Computed values

SCAN run on Tl2ScAlF8 (space group I4/mmm, no. 139) (remark: doubtful: it includes the strain energy of another functional's geometry) finished: energy of mixing from TlAlF4 and TlScF4 in the P4/mmm structure = -8.124 meV/atom